{"compound": "Mo₃GeSi₂", "space_group": "No. 123", "method": "r2SCAN meta-GGA", "mean density of states in a window of roughly ±0.2 eV centred on E_F [states/eV per atom]": 1.014, "unscreened plasma energy averaged over polarisation directions [eV]": 6.860, "ω_p (basal plane) [eV]": 7.169, "bare c-axis plasma frequency ω_p,c [eV]": 6.194, "orientation-averaged ρλ product [10⁻¹⁶ Ω m²]": 5.486, "ρλ perpendicular to the c-axis [10⁻¹⁶ Ω m²]": 5.016}